Calculated properties

Calculations on CHC(O)CHCC/Rh(100) with rev-vdW-DF2 (remark: this method missed its lab check) yield a formation energy (against CH4(g), H2O(g) and H2(g)) of 5.76 eV.

Calculations on the reaction Ni(CO)4* → Ni(CO)3* + CO* on Ni-terminated δ-Ni2Si(100) (axes b < a < c) precovered with 13.4 Si per nm² (1.05 nm² cell) with harmonic transition-state theory on RPBE//rev-vdW-DF2 (remark: may be too fast, as any rise to the separated fragments isn't counted) yield a log10 of the reaction probability per collision from the gas (300 °C) of -12.9.

Calculations on H interstitial near the interface of SiO<sub>2</sub> on Si(001) at +1.5% biaxial strain (1.2 Å into the amorphous SiO2 from interface 1, bonded to 1 Si at charge +1, bonded to 1 H at charge -1, Fermi level at the VBM of Si, against H2 molecules) with r2SCAN (remark: one site in one model; includes a wider rearrangement of the stack; not checked against measurements) yield a formation energy (charge +1) of 0.11 eV.

With rev-vdW-DF2, we obtain for subsurface interstitial O under the Si/Ti-terminated TiSi(210) surface (axes b < c < a, the most weakly bound atom of an adsorbed layer of 5.1 O atoms/nm² (5 per cell), with the others left on the surface, most stable site up to 2.15 Å deep) a largest displacement of a host atom (in the cell, from all its O atoms together) of 0.32 Å and a strain energy of the host lattice (in the cell, from all its O atoms together) of 1.32 eV.